DFT results

We ran transition-state theory on HSE06-D3(BJ)//r²SCAN+rVV10 on HfCl4 adsorbed on a full inhibitor layer of trimethoxy(phenyl)silane (bound by SiPh(OMe)3 + H* → SiC8H11O2* + CH4O; 2.1 per nm²) on amorphous SiO2 with 4.1 OH per nm² (1.45 nm² cell, gas at 10 Pa) (remark: not checked against measurements; one patch of a glass that a learned potential made; the slab has a lower form; with estimated vibrations) and found that its log₁₀ of the equilibrium fractional surface coverage of the undissociated molecule at 250 °C, reactions excluded is -1.1.
When tetrakis(dimethylamido)hafnium adsorbed on a full inhibitor layer of iodoethane (bound by EtI → C2H5* + I*; 2.7 per nm²), less one molecule per cell, on clean (111) surface of copper (1.48 nm² surface unit cell, gas-phase pressure of 10 Pa) is calculated with transition-state theory on optB88-vdW//r²SCAN+rVV10 (remark: not checked against measurements; with estimated vibrations), the log₁₀ of the equilibrium fractional surface coverage of the undissociated molecule at 250 °C, reactions excluded is -4.4.
We ran transition-state theory on rev-vdW-DF2//r²SCAN+rVV10 on dicarbonyl(cyclopentadienyl)(ethyl)ruthenium adsorbed on a full inhibitor layer of acetylacetone (enol) (bound by Hacac → C5H7O2* + ½ H2; 2.5 per nm²), less one molecule per cell, on clean (0001) surface of ruthenium (1.57 nm² surface unit cell, gas-phase pressure of 10 Pa) (remark: not checked against measurements; it binds more strongly between the inhibitors; rates may be too high at low temperature; with estimated vibrations) and found that its log₁₀ of the equilibrium fractional surface coverage of the undissociated molecule at 250 °C, reactions excluded is -7.7.
When MoO2Cl2 adsorbed on a full inhibitor layer of ethanol (bound by EtOH → C2H5O* + ½ H2; 6.7 per nm²), less one molecule per cell, on bare TiN(100) (1.78 nm² cell, gas at 10 Pa) is calculated with transition-state theory on rev-vdW-DF2//r²SCAN+rVV10 (remark: not checked against measurements; with estimated vibrations), the log₁₀ of the equilibrium fractional surface coverage of the undissociated molecule at 400 °C, reactions excluded is 0.0.
When (cyclopentadienyl)tris(dimethylamido)hafnium adsorbed on a full inhibitor layer of hexafluoroacetylacetone (enol) (bound by Hhfac → C5HO2F6* + ½ H2; 2.0 per nm²), less one molecule per cell, on clean (110) surface of tungsten (1.48 nm² surface unit cell, gas-phase pressure of 10 Pa) is calculated with transition-state theory on optB88-vdW//r²SCAN+rVV10 (remark: not checked against measurements; with estimated vibrations), the log₁₀ of the equilibrium fractional surface coverage of the undissociated molecule at 250 °C, reactions excluded is 0.0.
When bis(ethylcyclopentadienyl)ruthenium adsorbed on a full inhibitor layer of acetylacetone (enol) (bound by Hacac + OH* → C5H7O2* + H2O; 3.0 per nm²) on monoclinic ZrO2(-111), hydroxylated (4.5 bridging OH per nm²) (1.33 nm² surface unit cell, gas-phase pressure of 10 Pa) is calculated with transition-state theory on rev-vdW-DF2//r²SCAN+rVV10 (remark: not checked against measurements; with estimated vibrations), the log₁₀ of the equilibrium fractional surface coverage of the undissociated molecule at 250 °C, reactions excluded is -9.3.
We ran transition-state theory on HSE06-D3(BJ)//r²SCAN+rVV10 on butanal adsorbed on OH- and NH-terminated β-Si3N4(0001) (6.0 OH/nm², 6.0 NH/nm²) (1.50 nm² surface unit cell, gas-phase pressure of 10 Pa) (remark: not checked against measurements; the slab has a lower form) and found that its log₁₀ of the equilibrium fractional surface coverage of the undissociated molecule at 250 °C, reactions excluded is -6.2.
We ran transition-state theory on optB88-vdW//r²SCAN+rVV10 on tetrakis(dimethylamido)hafnium adsorbed on a full inhibitor layer of ethanol (bound by EtOH + OH* → C2H5O* + H2O; 4.1 per nm²) on a-TiO2 with an OH site density of 4.1 sites/nm² (1.46 nm² surface unit cell, gas-phase pressure of 10 Pa) (remark: not checked against measurements; one patch of a glass that a learned potential made; with estimated vibrations) and found that its log₁₀ of the equilibrium fractional surface coverage of the undissociated molecule at 250 °C, reactions excluded is -2.2.